Compound; Symmetry; Case; Functional; Remark; Result
Pd2B; Pnnm; -; HISS; -; DOS within ~0.4 eV of EF 0.190 states/eV per atom
HfAsP; P4/nmm; (100) surface, 3.6 Å film; r²SCAN+SOC; -; E_vac − E_CBM 4.63 eV
InSbSe₃; -; Pb_In center in a sheet, 14.3% Pb; HSE; -; "theoretical widest band gap in the vicinity of the Fermi level 0.937 eV; total spin moment ms of the cell 1 μB; highest spin moment of any atom 0.104 μB"
(110) PtAg surface; P4/nmm; 3.9 Å film; EAM (force field); -; surface energy σ 1.73 J/m2
HgZn₅S₃Se₃; Pm; Cl_S center (next to 2 Hg and 2 Zn), 1 in 6; HSE; -; "theoretical widest band gap in the vicinity of the Fermi level 1.776 eV; theoretical energy gap between occupied and unoccupied states 0.000 eV"
ScGa2AlO6; C2/c; (001) surface, 5.2 Å film; r²SCAN+rVV10; -; surface energy σ 1.41 J/m2
Ca4PdO6; R-3c; Mg substituting for Ca (6-fold site), 1 in 16; evGW@r²SCAN; -; "theoretical widest band gap in the vicinity of the Fermi level 4.651 eV; theoretical energy gap between occupied and unoccupied states 4.651 eV"
Cd₄Mg₃ZnO₈; P1; -; r²SCAN; -; electron effective mass 0.23 m_e
(110) zircon-type scandium vanadate surface; -; 7.2 Å film; BLYP; doubtful: it includes the strain energy of another functional's geometry; surface energy σ 0.57 J/m2
(11-20) MgHg₂ZnTe₄ surface; R3m; 4.5 Å film; HSE; -; theoretical energy gap 2.55 eV
KB3S5; P1; -; r²SCAN; -; "theoretical widest band gap in the vicinity of the Fermi level 2.925 eV; theoretical energy gap between occupied and unoccupied states 2.925 eV"
Cr₃Se₄; P-1; Ti_Cr center (site 1 of 2), 1 in 12; HSE; doubtful: it includes the strain energy of another functional's geometry; energy of substitution -0.89 eV
HfSn₂S₅Se; Cm; -; B1WC; -; theoretical energy gap 1.62 eV
(001) Mg₄LaIr₂ surface; P4₂/mnm; 10.0 Å film; HSE; -; DOS within ~0.2 eV of EF 0.316 states/eV per atom
Cu₄NiSi₂S₇; P1; Ga_Si center, 1 in 4; HSEsol; -; "total spin moment ms of the cell 3.221 μB; highest spin moment of any atom 1.405 μB"
(100) ThIrSi₃ surface; I4mm; 8.5 Å film; HSEsol; -; DOS within ~0.2 eV of EF 0.240 states/eV per atom
Ti₁₀Ga₆C; P-31m; -; r²SCAN+SOC; -; DOS within ~0.4 eV of EF 0.841 states/eV per atom
Au3TaSe3S; R3m; -; GGA-PBEsol; -; K0 37 GPa
AuAl; P-6m2; -; rev-vdW-DF2; -; DOS within ~0.4 eV of EF 0.296 states/eV per atom
(100) La₃SnSb₂ surface; Immm; 9.0 Å film; AM05; -; work function Φ 3.27 eV
Nb6C5N; P-31m; (10-10) surface, 13.8 Å film; DFT-LDA; -; work function Φ 3.99 eV
LiCd2GaSe4; I-42m; -; MACE-MPA-0 (machine-learned potential); -; K0 36 GPa
(0001) TiIr₃ surface; P6₃/mmc; 8.8 Å film; r²SCAN; -; DOS within ~0.2 eV of EF 1.115 states/eV per atom
Lu2O3; R-3c; (10-11) surface, 9.2 Å film; r²SCAN; -; surface energy σ 1.96 J/m2
Hf2Ru6C; Fm-3m; N substituting for C, 1 in 4; r²SCAN+SOC; -; energy of substitution -0.12 eV
AgCd₂AlS₄; I-42m; Hg_Al center, 1 in 4; r²SCAN+D3(BJ)-ATM; -; energy of substitution 4.02 eV
Pt₈Ag; P-31m; -; SevenNet-l3i5 (machine-learned potential); -; lowest optical phonon frequency at Γ (imaginary shown as negative) 68.32 cm⁻¹
In₃Al₂P₂As₃; Cm; -; PBE0; -; theoretical energy gap 2.05 eV
MgWSe₄; P2/c; -; HSE; -; DOS within ~0.4 eV of EF 0.116 states/eV per atom
NiPdCuSn; F-43m; -; r²SCAN; -; "ρ_calc 10.07 g/cm3; mean distance to the closest neighbouring atom 2.650 Å; mean bond length at the Ni site for 8-fold coordination 2.650 Å; mean bond length at the Pd site for 8-fold coordination 2.650 Å"
CaLaIrCu; Amm2; -; GGA-PBEsol; -; atomic volume 22.7 Å³/atom
Si2C; I41/amd; -; HSE; doubtful: it includes the strain energy of another functional's geometry; enthalpy of formation 0.21 eV/atom